Task: estimate the r²SCAN result for Hf₂Ti₅In₅ [C2/m, No. 12].
Answer: net magnetic moment μ 0.0 μB/atom

Task: estimate the r²SCAN result for the 99Ru Mössbauer spectrum of Hf₅NiRu₄ [P4/mmm, No. 123].
Answer: mean isomer shift δ with respect to metallic ruthenium -0.08 mm/s

Task: estimate the r²SCAN result for Ba2EuV2O8 [R-3m].
Answer: net magnetic moment μ 0.5 μB/atom

Task: estimate the r²SCAN result for MgTiRh2 [P4/mmm].
Answer: unscreened plasma energy of the conduction electrons 2.78 eV, smallest eigenvalue of the unscreened plasma frequency tensor 2.17 eV, first (lowest) plasmon energy 12.47 eV, solar-weighted absorptance of an optically thick sample 44 %, luminous transmittance of a 10 nm thick film 27 % and spectral extent of optical hyperbolicity 0.00 eV

Q: What does r²SCAN give for CaMg₃Au₂ [Pmc2₁, No. 26]?
A: The ε″ (interband, 0.5 eV) is 87, the ε″ (interband, 0.75 eV) is 41, the ε″ (interband, 1 eV) is 35, the ε″ (interband, 1.25 eV) is 29, the ε″ (interband, 1.5 eV) is 19 and the ε″ (interband, 2 eV) is 14.

Q: What does r²SCAN give for ScZr2Al6 [P6/mmm]?
A: The volume-normalized absorption cross section of a small nanosphere in water (400–700 nm) is 11 μm²/μm³ and the volume-normalized absorption cross section of a small nanosphere in water (700–1350 nm) is 5.3 μm²/μm³.

Q: What does r²SCAN shifted to the HSE06 gap give for AgCrSe₂ [P6₃/mmc, No. 194]?
A: The zero-frequency electronic refractive index is 2.97, the electronic part of the relative permittivity (ε_el) is 8.84, the refractive index n (λ = 589 nm) is 3.54, the Δn (long-wavelength limit) is 0.082, the double refraction for 589 nm light is 0.161 and the optical absorption edge at 1 μm⁻¹ (direct transitions only) is 1.86 eV.

Task: estimate the r²SCAN result for Sm2DyYN4 [P2/m].
Answer: hole mass along the b-axis 0.47 m₀, effective hole mass along a direction tilted 2° from the normal to the b–c plane 0.50 m₀ and hole effective mass at 2° from the c axis 0.51 m₀